Simulation summary

Ce2Ti2SiO9 in No. 12 by r2SCAN+U → silicon electric field gradient (Vzz) -2.62 ×10²¹ V/m², quadrupole asymmetry parameter for silicon 0.12
La2MnAlS6 in No. 14 by HSE → calculated Eg^dir 1.25 eV